Calculated properties

La4Ni2Zn3 in P2/m by DFT (r2SCAN) -> DOS at the Fermi level 0.72 per eV per atom
Fe4MoRu in F-43m by DFT (r2SCAN) -> interband imaginary permittivity ε″ at 0.5 eV 99, interband imaginary permittivity ε″ at 0.75 eV 60, interband imaginary permittivity ε″ at 1 eV 37, interband imaginary permittivity ε″ at 1.25 eV 40, interband imaginary permittivity ε″ at 1.5 eV 45, interband imaginary permittivity ε″ at 2 eV 35
NiCuZnGa in P4mm by DFT (r2SCAN) -> mean net atomic charge of Ni from Bader analysis -0.32 e, mean net atomic charge of Cu from Bader analysis -0.17 e, mean net atomic charge of Zn from Bader analysis 0.21 e, mean net atomic charge of Ga from Bader analysis 0.27 e
AcClO2Pb in I4mm by r2SCAN+rVV10 shifted to the HSE06 gap -> long-wavelength index of refraction 2.08, high-frequency dielectric constant ε∞ 4.34, refractive index at 589 nm 2.14, optical anisotropy Δn in the long-wavelength limit 0.033, birefringence at 589 nm 0.029, reciprocal dispersive power 25
Hf2N6Na3Np in C2/m by DFT (r2SCAN) -> volume per atom 13.2 A^3/atom
B1 cerium arsenide by r2SCAN+rVV10 -> μ0M 0.20 T, electron spin polarisation at εF 87 %
FeKO4Si in P63 by r2SCAN+U shifted to the HSE06 gap -> long-wavelength index of refraction 1.65, high-frequency dielectric constant ε∞ 2.73, refractive index at 589 nm 1.68, optical anisotropy Δn in the long-wavelength limit 0.004, birefringence at 589 nm 0.009, reciprocal dispersive power 29
GeNNb3 in Cmcm by DFT (r2SCAN) -> shear modulus μ 101 GPa, E 263 GPa, negative ratio of transverse to axial strain 0.31, calculated density 8.38 g/cc, bulk modulus (K) 223 GPa, universal anisotropy index A^U 0.51